Simulation summary

r2SCAN meta-GGA run on K2O6BrCl (space group R3m), Se substituting for Cl, 1 in 4 finished: unit-cell parameter a = 5.885 angstrom, lattice parameter c = 16.70 angstrom, mean dopant-site bond length (CN = 3) = 1.663 angstrom, lattice volume change on a per-atom basis = 0.321 %
MACE-MPA-0 (machine-learned potential) run on CoRuV2Si2 (space group Pmn2_1) (remark: without LO-TO splitting) finished: highest optical phonon frequency at Γ = 425 1/cm
PBE0@PBE run on Mo3S4Se2, two-dimensional (2D) nanosheet (remark: doubtful) finished: E_vac − E_CBM = 3.2 eV
DFT (PBEsol) run on 6H-CdI2 (space group P-3m1), two-dimensional (2D) nanosheet, 3L finished: E_vac − E_VBM = 6.3 eV
PBE+D3(BJ) run on Sn2TiSe6 (space group C2/m), two-dimensional (2D) nanosheet, 2L finished: density of states within about 0.2 eV of the Fermi energy = 0.253 states/eV per atom
WC run on NbGa3 (space group I4/mmm), (100) surface, 3.8 Å film (remark: doubtful: it includes the strain energy of another functional's geometry) finished: specific surface energy = 1.8 J/m²
r2SCAN+SOC run on W2VN3(010) surface (space group Amm2), 7.1 Å thick film (remark: doubtful: it includes the strain energy of another functional's geometry) finished: specific surface energy = 2.3 J/m²
optB86b-vdW run on 1T-VTe2, two-dimensional (2D) nanosheet, 1 layer thick finished: net magnetic moment μ = 0.2 μ_B/atom